formula & system & theory & remark & O 1s XPS binding energy shift (initial-state approximation) referenced to the mean of all O sites in the defect-free film [eV] & change in the atom's initial-state O 1s binding energy on introducing the defect [eV] \\
\hline
amorphous Ga-Zn-O with Ga:Zn = 1:2 & O atom (bonded to 1 Ga and 3 Zn; 3.19 Å from the defect) at an O vacancy (charge 0; the missing O was bonded to 2 Ga and 1 Zn; nearest metals Zn at 1.5 Å, Ga at 1.9 Å, Ga at 2.4 Å, Ga at 2.9 Å and Zn at 3.2 Å) & DFT (r2SCAN) & not checked against measurements; a learned potential made the glass; includes a lasting rearrangement of the glass; with the core hole its sign may differ & -0.19 & -0.05 \\
amorphous Ga-Zn-O with Ga:Zn = 1:1 & O atom (bonded to 2 Ga and 1 Zn; 2.68 Å from the defect) at interstitial H (charge -1; as H on metal; nearest metals Ga at 1.6 Å, Zn at 2.1 Å, Ga at 2.9 Å, Zn at 3.0 Å and Zn at 3.3 Å) & DFT (r2SCAN) & not checked against measurements; a learned potential made the glass; usually not the lowest form at this charge; without the cell's charged background, about 0.2 eV higher per unit of positive charge; with the core hole its sign may differ & -0.02 & -0.28 \\
non-crystalline Ga$_{2}$O$_{3}$ & O atom (neighbours Ga at 1.83 Å (which has 4 O), Ga at 1.92 Å (4 O), Ga at 1.98 Å (5 O); 1.82 Å from the defect) at an O vacancy (charge +2; the missing O was bonded to 3 Ga; nearest metals Ga at 2.0 Å, Ga at 2.2 Å, Ga at 2.6 Å, Ga at 3.1 Å and Ga at 3.4 Å) & DFT (r2SCAN) & not checked against measurements; a learned potential made the glass; without the cell's charged background, about 0.2 eV higher per unit of positive charge; with the core hole its sign may differ & 0.73 & 1.28 \\
amorphous In-Ga-O with In:Ga = 3:1 & O atom (bonded to 2 In and 1 Ga; 3.26 Å from the defect) at interstitial H (charge +1; as a hydroxyl; nearest metals In at 2.5 Å, In at 2.7 Å, In at 2.9 Å, In at 3.2 Å and In at 3.3 Å) & DFT (r2SCAN) & not checked against measurements; a learned potential made the glass; without the cell's charged background, about 0.2 eV higher per unit of positive charge; with the core hole its sign may differ & 0.11 & 0.01 \\
amorphous oxide with a metal composition of In:Ga:Zn = 5:1:6 & O atom (neighbours In at 2.09 Å (which has 6 O), In at 2.12 Å (3 O), In at 2.17 Å (6 O); 3.52 Å from the defect) at an O vacancy with one H 2.7 Å away (charge -1; as H on metal; the missing O was bonded to 2 In and 2 Zn; the metals nearest to the vacant site are In at 1.7 Å, Zn at 1.9 Å, In at 2.0 Å, Zn at 2.7 Å and Ga at 3.6 Å) & DFT (r2SCAN) & not checked against measurements; a learned potential made the glass; it may ionize in a larger cell; metals trap two of the electrons, and in HSE06 such forms are almost never as stable as charge +1; without the cell's charged background, about 0.2 eV higher per unit of positive charge; with the core hole its sign may differ & -0.98 & -0.45 \\
amorphous Ga-Zn-O with Ga:Zn = 5:1 & O atom (bonded to 2 Ga and 1 Zn; 3.71 Å from the defect) at interstitial H (charge -1; as H on metal; nearest metals Ga at 1.6 Å, Ga at 1.6 Å, Ga at 2.9 Å, Ga at 3.0 Å and Ga at 3.3 Å) & DFT (r2SCAN) & not checked against measurements; a learned potential made the glass; usually not the lowest form at this charge; without the cell's charged background, about 0.2 eV higher per unit of positive charge; with the core hole its sign may differ & -0.03 & 0.06 \\
amorphous oxide with a metal composition of In:Ga:Zn = 3:1:1 & O atom (bonded to 3 In; 3.69 Å from the defect) at an O vacancy holding one H (charge +1; as H on metal; the missing O was bonded to 3 In and 1 Zn; nearest metals In at 2.1 Å, In at 2.2 Å, Zn at 2.2 Å, In at 2.4 Å and Ga at 2.9 Å) & DFT (r2SCAN) & not checked against measurements; a learned potential made the glass; without the cell's charged background, about 0.2 eV higher per unit of positive charge; with the core hole its sign may differ & -0.04 & 0.04 \\
amorphous oxide with a metal composition of In:Ga:Zn = 5:1:3 & O atom (bonded to 3 In; 2.87 Å from the defect) at interstitial H (charge -1; as H on metal; nearest metals In at 1.8 Å, In at 1.9 Å, Zn at 2.7 Å, Zn at 3.4 Å and In at 3.4 Å) & DFT (r2SCAN) & not checked against measurements; a learned potential made the glass; usually not the lowest form at this charge; includes a lasting rearrangement of the glass; without the cell's charged background, about 0.2 eV higher per unit of positive charge; with the core hole its sign may differ & -0.59 & -0.06 \\
amorphous In-Ga-O with In:Ga = 1:2 & O atom (bonded to 1 In and 2 Ga; 3.90 Å from the defect) at interstitial H (charge -1; as H on metal; nearest metals Ga at 1.7 Å, In at 1.9 Å, In at 2.4 Å, Ga at 2.9 Å and Ga at 3.4 Å) & DFT (r2SCAN) & not checked against measurements; a learned potential made the glass; usually not the lowest form at this charge; without the cell's charged background, about 0.2 eV higher per unit of positive charge; with the core hole its sign may differ & -0.46 & -0.06 \\
amorphous In-Ga oxide (In:Ga = 1:5) & O atom (bonded to 3 Ga; 3.09 Å from the defect) at an O vacancy (charge 0; the missing O was bonded to 3 Ga; nearest metals Ga at 1.5 Å, Ga at 1.7 Å, Ga at 1.9 Å, Ga at 3.6 Å and Ga at 3.6 Å) & DFT (r2SCAN) & not checked against measurements; a learned potential made the glass; with the core hole its sign may differ & -0.04 & -0.01 \\
amorphous oxide with a metal composition of In:Ga:Zn = 1:4:1 & O atom (bonded to 2 Ga and 1 Zn; to 1 In, 1 Ga and 2 Zn without the defect; 3.12 Å from the defect) at an O vacancy (charge +2; the missing O was bonded to 3 Ga; nearest metals Ga at 2.3 Å, Ga at 2.3 Å, Ga at 2.9 Å, Zn at 3.0 Å and Ga at 3.0 Å) & DFT (r2SCAN) & not checked against measurements; a learned potential made the glass; includes a lasting rearrangement of the glass; without the cell's charged background, about 0.2 eV higher per unit of positive charge; with the core hole its sign may differ & 0.45 & 0.32 \\
amorphous oxide with a metal composition of In:Ga:Zn = 2:1:2 & O atom (neighbours Ga at 1.87 Å (which has 5 O), Zn at 1.88 Å (4 O), Zn at 1.90 Å (5 O); 3.7 Å from the defect) at an O vacancy holding one H (charge +1; as H on metal; the missing O was bonded to 1 In and 3 Zn; nearest metals Zn at 1.9 Å, Zn at 2.3 Å, Zn at 2.5 Å, In at 2.8 Å and Zn at 3.8 Å) & DFT (r2SCAN) & not checked against measurements; a learned potential made the glass; without the cell's charged background, about 0.2 eV higher per unit of positive charge; with the core hole its sign may differ & -0.60 & -0.61 \\
amorphous oxide with a metal composition of In:Ga:Zn = 10:1:1 & O atom (bonded to 2 In and 2 Zn; 3.11 Å from the defect) at interstitial H (charge -1; as H on metal; nearest metals In at 1.9 Å, In at 2.1 Å, Ga at 2.3 Å, Ga at 2.6 Å and In at 2.8 Å) & DFT (r2SCAN) & not checked against measurements; a learned potential made the glass; usually not the lowest form at this charge; without the cell's charged background, about 0.2 eV higher per unit of positive charge; with the core hole its sign may differ & 0.13 & 0.40 \\
melt-quenched amorphous InGaZnO$_{4}$ (quench rate 270 K/ps) & O atom (bonded to 3 In and 1 Zn; 2.56 Å from the defect) at an O vacancy with one H 3.6 Å away (charge -1; as H on metal; the missing O was bonded to 2 In and 1 Ga; the metals nearest to the vacant site are Zn at 1.5 Å, In at 1.9 Å, Zn at 2.1 Å, Zn at 2.6 Å and Ga at 3.0 Å) & DFT (r2SCAN) & not checked against measurements; a learned potential made the glass; metals trap two of the electrons, and in HSE06 such forms are almost never as stable as charge +1; includes a lasting rearrangement of the glass; without the cell's charged background, about 0.2 eV higher per unit of positive charge; with the core hole its sign may differ & 0.32 & 0.14 \\
amorphous In-Zn-O with In:Zn = 1:5 & O atom (bonded to 4 Zn; 3.90 Å from the defect) at interstitial H (charge +1; as a hydroxyl; nearest metals Zn at 2.3 Å, Zn at 2.4 Å, Zn at 2.5 Å, Zn at 2.5 Å and Zn at 2.8 Å) & DFT (r2SCAN) & not checked against measurements; a learned potential made the glass; without the cell's charged background, about 0.2 eV higher per unit of positive charge; with the core hole its sign may differ & 0.02 & 0.08 \\
amorphous In-Zn-O with In:Zn = 1:2 & O atom (bonded to 2 In and 2 Zn; 3.55 Å from the defect) at an O vacancy (charge +2; the missing O was bonded to 2 In and 2 Zn; nearest metals In at 2.4 Å, In at 2.4 Å, Zn at 2.5 Å, Zn at 2.5 Å and Zn at 2.8 Å) & DFT (r2SCAN) & not checked against measurements; a learned potential made the glass; includes a lasting rearrangement of the glass; without the cell's charged background, about 0.2 eV higher per unit of positive charge; with the core hole its sign may differ & -0.36 & 0.13 \\